[MACE-MPA-0+D3(BJ) (machine-learned potential)] K2TlBiI4Br2 (P1): minimum optical phonon frequency ω_min at the Γ point (imaginary modes negative) = 25.91 cm^-1
[PET-OMat-S (machine-learned potential)] AgBi₃S₆ (P1̄), -0.8% uniaxial strain along [010]: minimum optical phonon frequency ω_min at the Γ point (imaginary modes negative) = 30.88 cm^-1
[MACE-MPA-0 (machine-learned potential)] AuGa (Pnma): minimum optical phonon frequency ω_min at the Γ point (imaginary modes negative) = 41.58 cm^-1
[DFT-r2SCAN] GaAl₂As₂Sb (I4̄m2), at 1.5 GPa (remark: doubtful: the result may have an error that comes from the set-up or the analysis): minimum optical phonon frequency ω_min at the Γ point (imaginary modes negative) = 74.11 cm^-1